Relaxed structures from a DFT study of the reaction InCH3(g) → InCH3* (adsorption of a growth species) on clean Ge(001)-2×1

They can include metastable forms and reference structures, such as a clean host or a free molecule. Learned potentials proposed many of the starting structures, and made any amorphous part.

A slab (CGe112H35In), relaxed in r2SCAN+rVV10 with the first 64 atoms held:
149
Lattice="16.001 0 0 0 16.001 0 0 0 25" pbc="T T F"
H 2 0.829 6
H 6 0.829 6
H 10.001 0.829 6
H 14.001 0.829 6
H 2 3.171 6
H 6 3.171 6
H 10.001 3.171 6
H 14.001 3.171 6
H 2 4.829 6
H 6 4.829 6
H 10.001 4.829 6
H 14.001 4.829 6
H 2 7.171 6
H 6 7.171 6
H 10.001 7.171 6
H 14.001 7.171 6
H 2 8.83 6
H 6 8.83 6
H 10.001 8.83 6
H 14.001 8.83 6
H 2 11.172 6
H 6 11.172 6
H 10.001 11.172 6
H 14.001 11.172 6
H 2 12.83 6
H 6 12.83 6
H 10.001 12.83 6
H 14.001 12.83 6
H 2 15.172 6
H 6 15.172 6
H 10.001 15.172 6
H 14.001 15.172 6
Ge 2 2 7
Ge 6 2 7
Ge 10.001 2 7
Ge 14.001 2 7
Ge 2 6 7
Ge 6 6 7
Ge 10.001 6 7
Ge 14.001 6 7
Ge 2 10.001 7
Ge 6 10.001 7
Ge 10.001 10.001 7
Ge 14.001 10.001 7
Ge 2 14.001 7
Ge 6 14.001 7
Ge 10.001 14.001 7
Ge 14.001 14.001 7
Ge 0 2 8.414
Ge 4 2 8.414
Ge 8.001 2 8.414
Ge 12.001 2 8.414
Ge 0 6 8.414
Ge 4 6 8.414
Ge 8.001 6 8.414
Ge 12.001 6 8.414
Ge 0 10.001 8.414
Ge 4 10.001 8.414
Ge 8.001 10.001 8.414
Ge 12.001 10.001 8.414
Ge 0 14.001 8.414
Ge 4 14.001 8.414
Ge 8.001 14.001 8.414
Ge 12.001 14.001 8.414
Ge 4.019 0 9.826
Ge 15.941 -0.001 9.826
Ge 4.071 4.001 9.827
Ge 8.002 4.003 9.835
Ge 12.058 4.002 9.833
Ge 15.984 4.003 9.832
Ge 4.012 7.999 9.823
Ge 7.931 7.993 9.816
Ge 12.012 7.998 9.822
Ge 15.942 7.995 9.818
Ge 4.057 12.002 9.823
Ge 7.965 12.012 9.808
Ge 12.054 12.002 9.82
Ge 15.99 12.005 9.818
Ge 7.948 15.997 9.831
Ge 12.017 15.997 9.827
Ge 1.973 0.001 11.146
Ge 2.037 4 11.145
Ge 1.968 7.998 11.142
Ge 9.959 7.963 11.13
Ge 2.027 12.002 11.147
Ge 10.003 12.019 11.114
Ge 10.039 4.021 11.182
Ge 9.981 15.994 11.164
Ge 5.977 0.004 11.334
Ge 13.972 0.005 11.335
Ge 6.041 4.005 11.336
Ge 14.024 4.011 11.344
Ge 5.968 7.992 11.325
Ge 13.979 7.98 11.316
Ge 6.022 12.003 11.327
Ge 14.032 12.008 11.311
Ge 9.919 10.003 12.429
Ge 2.007 2 12.535
Ge 10.006 1.995 12.543
Ge 2.011 6 12.535
Ge 1.988 9.999 12.531
Ge 2.008 14.001 12.536
Ge 10.05 6.015 12.594
Ge 10.026 13.98 12.558
Ge 14.011 9.998 12.735
Ge 6.014 2.003 12.798
Ge 14.006 2.004 12.798
Ge 6.032 6.004 12.803
Ge 13.984 6.007 12.825
Ge 5.99 9.998 12.776
Ge 6.004 14.002 12.793
Ge 14.022 13.996 12.79
Ge 11.841 10.025 13.882
Ge 0.096 1.871 14.131
Ge 8.103 1.885 14.14
Ge 3.922 2.129 14.13
Ge 11.92 2.15 14.137
Ge 3.93 5.869 14.127
Ge 0.093 6.124 14.121
Ge 8.08 9.818 14.097
Ge 0.07 9.866 14.125
Ge 3.904 10.125 14.119
Ge 3.917 13.87 14.134
Ge 0.1 14.127 14.135
Ge 8.098 14.142 14.139
Ge 11.913 5.954 14.209
Ge 8.115 6.164 14.161
Ge 11.951 13.906 14.161
Ge 3.019 0.001 14.918
Ge 11.013 0.029 14.95
Ge 0.997 4.001 14.916
Ge 9.009 4.024 14.913
Ge 3.017 7.993 14.915
Ge 0.985 11.991 14.914
Ge 8.912 11.966 14.873
Ge 11.172 8.084 15.298
Ge 11.319 11.885 15.5
Ge 0.629 0.002 15.745
Ge 3.385 4.001 15.74
Ge 11.381 4.019 15.745
Ge 0.622 7.991 15.732
Ge 3.375 11.991 15.739
Ge 8.62 0.01 15.753
Ge 8.631 8.039 15.797
In 12.458 9.708 16.918
H 14.687 11.201 17.16
C 14.258 10.473 17.85
H 14.967 9.669 18.04
H 13.987 10.972 18.78

A slab (CGe112H35In), relaxed in r2SCAN+rVV10 with the first 64 atoms held:
149
Lattice="16.001 0 0 0 16.001 0 0 0 25" pbc="T T F"
H 2 0.829 6
H 6 0.829 6
H 10.001 0.829 6
H 14.001 0.829 6
H 2 3.171 6
H 6 3.171 6
H 10.001 3.171 6
H 14.001 3.171 6
H 2 4.829 6
H 6 4.829 6
H 10.001 4.829 6
H 14.001 4.829 6
H 2 7.171 6
H 6 7.171 6
H 10.001 7.171 6
H 14.001 7.171 6
H 2 8.83 6
H 6 8.83 6
H 10.001 8.83 6
H 14.001 8.83 6
H 2 11.172 6
H 6 11.172 6
H 10.001 11.172 6
H 14.001 11.172 6
H 2 12.83 6
H 6 12.83 6
H 10.001 12.83 6
H 14.001 12.83 6
H 2 15.172 6
H 6 15.172 6
H 10.001 15.172 6
H 14.001 15.172 6
Ge 2 2 7
Ge 6 2 7
Ge 10.001 2 7
Ge 14.001 2 7
Ge 2 6 7
Ge 6 6 7
Ge 10.001 6 7
Ge 14.001 6 7
Ge 2 10.001 7
Ge 6 10.001 7
Ge 10.001 10.001 7
Ge 14.001 10.001 7
Ge 2 14.001 7
Ge 6 14.001 7
Ge 10.001 14.001 7
Ge 14.001 14.001 7
Ge 0 2 8.414
Ge 4 2 8.414
Ge 8.001 2 8.414
Ge 12.001 2 8.414
Ge 0 6 8.414
Ge 4 6 8.414
Ge 8.001 6 8.414
Ge 12.001 6 8.414
Ge 0 10.001 8.414
Ge 4 10.001 8.414
Ge 8.001 10.001 8.414
Ge 12.001 10.001 8.414
Ge 0 14.001 8.414
Ge 4 14.001 8.414
Ge 8.001 14.001 8.414
Ge 12.001 14.001 8.414
Ge 4.039 0.002 9.82
Ge 7.992 0.002 9.818
Ge 4.007 4 9.819
Ge 7.937 4 9.822
Ge 12.02 4 9.832
Ge 15.938 4.001 9.824
Ge 4.039 7.998 9.817
Ge 7.991 7.998 9.816
Ge 12.077 8.004 9.833
Ge 15.981 8.002 9.831
Ge 4.003 12.001 9.817
Ge 7.937 12.001 9.814
Ge 12.035 12.001 9.826
Ge 15.942 12.001 9.825
Ge 12.078 15.997 9.834
Ge 15.985 15.999 9.834
Ge 10.04 0.006 11.142
Ge 1.967 4.001 11.145
Ge 9.967 3.999 11.145
Ge 10.038 7.996 11.142
Ge 1.965 12.009 11.149
Ge 9.98 12.005 11.119
Ge 2.014 8.011 11.16
Ge 2.018 15.99 11.168
Ge 6.022 0.021 11.288
Ge 5.966 3.999 11.316
Ge 13.978 3.998 11.344
Ge 6.021 7.972 11.285
Ge 5.969 12.003 11.301
Ge 14.036 8.015 11.365
Ge 13.984 12.001 11.352
Ge 14.037 15.98 11.368
Ge 1.999 2.006 12.535
Ge 10.005 2 12.543
Ge 2.001 5.998 12.532
Ge 10.006 6.002 12.539
Ge 2.007 10.015 12.534
Ge 10.012 10.015 12.511
Ge 10.006 13.992 12.514
Ge 2.026 13.992 12.553
Ge 5.96 9.968 12.706
Ge 5.962 14.029 12.721
Ge 5.988 2.002 12.77
Ge 14.023 1.995 12.812
Ge 5.989 5.996 12.772
Ge 14.022 6.001 12.813
Ge 14.04 10.027 12.852
Ge 14.041 13.969 12.862
Ge 8.039 10.074 14.017
Ge 8.04 13.945 14.024
Ge 3.918 1.87 14.121
Ge 11.922 1.872 14.137
Ge 8.067 2.142 14.115
Ge 8.07 5.865 14.113
Ge 3.918 6.131 14.121
Ge 11.919 6.123 14.135
Ge 3.907 9.922 14.052
Ge 3.923 14.087 14.076
Ge 0.112 2.12 14.156
Ge 0.113 5.871 14.153
Ge 11.883 9.883 14.155
Ge 0.158 10.177 14.207
Ge 0.163 13.818 14.211
Ge 11.88 14.115 14.156
Ge 8.967 0.024 14.909
Ge 3.031 3.999 14.921
Ge 11.007 3.997 14.921
Ge 1.041 8.009 14.9
Ge 8.965 7.988 14.904
Ge 1.045 15.985 14.906
Ge 10.951 11.994 15.035
Ge 3.511 12.016 15.322
Ge 8.393 12.021 15.546
Ge 11.35 0.004 15.746
Ge 8.609 4.004 15.732
Ge 3.428 8.04 15.679
Ge 11.346 7.994 15.743
Ge 3.435 15.967 15.69
Ge 0.645 3.997 15.762
Ge 0.842 11.988 15.893
In 5.724 11.328 16.648
H 6.696 8.894 17.366
C 6.37 9.736 17.978
H 5.534 9.422 18.601
H 7.199 10.087 18.591
